Simulation summary

When interstitial Zn at the core of the 90° Shockley partial dislocation with As core atoms in As1 Ga1 (space group F-43m) (Burgers vector 1/6⟨112⟩, line along ⟨110⟩, glide plane (111), core structure: glide set, with the double-period reconstruction, one defect per 16.0 Å of line) is calculated with r²SCAN, the distance from Zn to its nearest atom (at the core, charge -2) is 2.38 Å, the Löwdin charge of Zn (at the core, charge -2) is 1.27 e, the distance of its best site from the core's centre (charge -2) is 4.6 Å and the excess Voronoi volume of its best site in the clean core (charge -2) is -1.6 %.